Within HSE06-D3(BJ)//r2SCAN+rVV10, the reaction SiCl2(g) + CH3* → CH2(SiHCl2)* (insertion in a surface bond) at a surface Si atom on otherwise H-covered 4H-SiC(0001) (a neighbouring Si bears H, 0.98 nm² cell) (remark: not checked against measurements) is found to have an energy barrier measured from the adsorbed state of 2.12 eV, an apparent barrier referenced to separated reactants of 1.56 eV, a reverse activation energy of 3.29 eV and an overall kinetic barrier (largest cumulative energy climb between any state and a later one) of 2.12 eV. A Si atom (bonded to 1 F at 1.58 Å and 3 O at 1.60 to 1.62 Å; bonded to the added F; 3.6 Å into the amorphous SiO2 from the interface) at a Si dangling bond (backed by three O) with added F (charge 0; 3.9 Å into the amorphous SiO2 from the interface) in a stack of SiO2/Si(001) (model 3) was studied in PBEsol ΔSCF on HSE06 geometries (remark: atoms' shifts narrowly missed their lab check; one small model of the interface; the frozen core made Si's shifts 12% too large in test molecules), where its Si 2p BE shift vs. the same atom without the defect equals 0.82 eV, its Si 2p initial-state shift referenced to the same atom without the defect equals 0.63 eV and its final-state (screening) contribution to the Si 2p binding energy shift relative to the same atom in the defect-free structure equals 0.19 eV.